* Al4TeSeS2 [P3m1]: PBE+D3(BJ) (remark: doubtful) average volume per atom 24 Å³ per atom